* CdAl2O4 (Cmcm): PBEsol volume per atom 9.5 Å³ per atom
* ordered Ge0.5Si2.5N4 (Pm, No. 6), substitutional O on the N site (site 5 of 8), 1/16 substitution: PBEsol (remark: doubtful) net spin magnetic moment per cell 0.322 μ_B, highest spin magnetic moment among all atomic sites 0.030 μ_B
* Re3Ni (P63/mmc, No. 194): optB88-vdW theoretical E_gap 0.00 eV
* CrSBr (Pmmn, No. 59), sheet, 1-layer slab: r2SCAN+rVV10 highest spin magnetic moment among all atomic sites 2.776 μ_B
* TiNbO4 (Pmma, No. 51), substitutional Ru on the Ti site, 1/4 substitution: PBEsol DOS within ~0.4 eV of EF 0.252 states/eV per atom
* InSb3Se3Te3 (Cm, No. 8), sheet, 1-layer slab: LDA (remark: doubtful) conduction band minimum below the vacuum level 5.14 eV
* Ge3Bi3Sb2AsSe12, sheet: HSE06 (remark: doubtful) conduction band minimum below the vacuum level 4.66 eV
* Na3BN2 (P21/c, No. 14), substitutional Ge on the B site, 1/4 substitution: PBE+D3(BJ) net spin magnetic moment per cell 0.999 μ_B, highest spin magnetic moment among all atomic sites 0.350 μ_B
* (001)-oriented PdAg2 surface (Immm, No. 71), t_film = 13.0 Å: AM05 WF 4.30 eV
* InGa2AlSb4 (Cm, No. 8): r2SCAN cell parameter a 14.65 angstrom, b-axis length 4.416 angstrom, c 7.666 angstrom, ρ_calc 5.223 g/cc, mean distance to the closest neighbouring atom 2.677 angstrom, lattice parameter β (conventional cell) 99.96 °
* ordered Ge0.5Si0.5O2 (Cmmm, No. 65), neutral Ge vacancy, +2% equibiaxial strain parallel to (001) ({001} of the underlying tetragonal lattice), 24-atom simulation cell, pure elements as reservoirs: PBE (remark: doubtful: it includes the strain energy of another functional's geometry) ΔEf 10.02 eV
* NaSnP (P63mc), (11-20) surface, 5.9 Å film: PBE0@PBE conduction band minimum below the vacuum level 2.71 eV
* Hf2ZrNb2S10 (P1), neutral Hf-on-Nb antisite (site 1 of 2), 30-atom cell, from the pure elements: LDA (remark: doubtful: it includes the strain energy of another functional's geometry) ΔEf -1.70 eV
* 4Hb-TaSe2 (P63/mmc, No. 194), neutral Ta vacancy (site 1 of 2), 36-atom cell, Se-rich growth conditions: r2SCAN+D3(BJ) ΔEf 1.14 eV
* (110)-oriented rocksalt LuSe surface, t_film = 4.0 Å: PET-OMat-S (machine-learned potential) specific surface energy 0.74 J/m^2
* wurtzite LiBr (P63mc), (10-10) surface, 14.3 Å film: PBE (remark: doubtful: it includes the strain energy of another functional's geometry) specific surface energy 0.16 J/m^2
* HfPtSe3Te (P3m1, No. 156), substitutional Ti on the Hf site, 1/4 substitution: PET-OMat-S (machine-learned potential) (remark: doubtful: it includes the strain energy of another functional's geometry) substitutional energy 0.86 eV
* In3NAsSb (P3m1, No. 156): SevenNet-0 (machine-learned potential) volume per atom 26.4 Å³ per atom
* HfZr3O8 (P-42m), Y substituting for Zr (4-fold site), 16.7% Y: PBEsol theoretical widest gap in the density of states around EF 4.113 eV, theoretical occupied-unoccupied gap 0.000 eV
* In4AlGaP2As4 (P1): PBEsol formation energy per atom -0.26 eV atom⁻¹
* ScSbTe3 (P2/m, No. 10), sheet, 1-layer slab: PBE+D3(BJ) theoretical Eg (direct) 0.841 eV
* Sc2AlN3 (I4/mmm, No. 139): LDA volume per atom 10.1 Å³ per atom
* θ-Al2O3 (C2/m), (110) surface, 11.4 Å film: PBE conduction band minimum below the vacuum level 3.19 eV [lab value: Al2O3 (amorphous): electron affinity = 3 eV]
* (110)-oriented PbTe surface (Fm-3m, No. 225), t_film = 4.5 Å: RPBE ionization energy 4.34 eV [lab value: PbTe (Fm-3m): ionisation energy = 5 eV (photoemission threshold)]
* TiWSi4 (F222, No. 22), neutral Si vacancy (next to 5 Si, 3 Ti and 2 W), 36 atoms/cell: PBE DOS within ~0.4 eV of EF 0.343 states/eV per atom
* BiSbTe3 (P2/m, No. 10), sheet, 1-layer slab: LDA formation energy per atom -0.10 eV atom⁻¹
* (110)-oriented fluorite-type PtAl2 surface, t_film = 12.5 Å: PBEsol specific surface energy 1.51 J/m^2
* In3AlSb3As (Pmmm), Cd substituting for In (site 2 of 2), 5.56% Cd: PBE cell parameter a 4.037 angstrom, b-axis length 5.885 angstrom, c 8.919 angstrom, mean dopant-site bond length (CN = 6) 3.083 angstrom, volume change per atom -0.122 %
* (101)-oriented Ba3Sc2O6 surface (I4/mmm, No. 139), t_film = 12.1 Å: PBEsol conduction band minimum below the vacuum level 1.74 eV
* ordered SrSe0.5S0.5 (P4/mmm, No. 123): PBEsol (remark: doubtful: it includes the strain energy of another functional's geometry) energy relative to the composition-weighted average of SrSe and SrS in their Fm-3m forms 14.27 meV atom⁻¹
* InGaO3 (Cm, No. 8): PBEsol formation energy per atom -1.69 eV atom⁻¹
* ordered Ta0.5Nb0.5Ru (P4/mmm, No. 123), substitutional Hf on the Ta site, 1/8 substitution: PET-MAD-S 1.6 (machine-learned potential) substitutional energy -0.66 eV